crystal; space group; system; theory; remark; result
intermetallic NiSn4 (100) surface; No. 125; 9.4 Å film; GGA-PBEsol; -; vacuum work function 4.3 eV
intermetallic PdAuSn (110) surface; No. 107; 12.5 Å film; HSE06 hybrid DFT; doubtful: it includes the strain energy of another functional's geometry; surface energy σ 0.5 J/m^2